First-principles data

MgZnSSe (P3m1) by PET-OMAD-S (machine-learned potential) => mean atomic volume 22.5 A^3/atom
BaPbTi2O6 (Imm2), -1% biaxial strain in the (001) plane by DFT (r2SCAN) => mean atomic volume 12.7 A^3/atom